Calculated properties

[r²SCAN+D3(BJ)] SnPt₃Se₈ (space group P3̄m1, trigonal), Nb_Pt (site 1 of 2), substitution level 1/9: substitution energy E_sub = -0.47 eV